We ran DFT-LDA on tetragonal Al2 As1 P1 in P-4m2, no. 115 and found that its mh* (harmonic average over directions) is 0.284 mₑ.
When trigonal S1 Se1 Zn2 in P3m1, no. 156 (+3% isotropic strain within the (0001) plane) is calculated with AM05, the theoretical band gap is 1.68 eV.
When Ti2ZrVSi4 in Pmmm is calculated with DFT-LDA (remark: doubtful: it includes the strain energy of another functional's geometry), the ΔEf is -0.51 eV per atom.
When orthorhombic Ge1 Si1 Ta2 in Pmm2, no. 25 is calculated with r2SCAN meta-GGA, the cell volume per atom is 16.3 Å³ per atom.